Crystal  Symmetry  Functional  Remark  p-type limit of E<sub>F</sub> − E<sub>V</sub> [eV]  n-type doping limit (E<sub>CBM</sub> − E<sub>F</sub>) [eV]
CrO3  Ama2  r2SCAN+rVV10 with HSE06 band edges  only lower bounds  1.00  -0.23